Calculated properties

According to LAK on r2SCAN geometries, an O atom (bonded to 2 In, 1 Ga and 1 Zn; to 1 In, 1 Ga and 1 Zn without the defect; 3.15 Å from the defect) at an O vacancy with one H 2.2 Å away (charge -1; as H on metal; the missing O was bonded to 1 In, 1 Ga and 2 Zn; the metals nearest to the vacant site are Ga at 1.7 Å, Zn at 1.8 Å, Zn at 2.3 Å, In at 2.4 Å and Zn at 2.9 Å) in amorphous InGaZnO₄ cooled from the melt at 3 K/ps (remark: such values missed their lab check; a learned potential made the glass; metals trap two of the electrons, and in HSE06 such forms are almost never as stable as charge +1) has a C_Q (e²qQ/h) of ¹⁷O of 2.72 MHz.

According to LAK on r2SCAN geometries, an O atom (bonded to 1 In and 2 Ga; 2.95 Å from the defect) at interstitial H (charge +1; as a hydroxyl; nearest metals Ga at 2.2 Å, Ga at 2.5 Å, In at 2.7 Å, In at 2.8 Å and Ga at 2.8 Å) in indium gallium oxide (amorphous, 2 In per 1 Ga) (remark: such values missed their lab check; a learned potential made the glass) has a C_Q (e²qQ/h) of ¹⁷O of 5.90 MHz.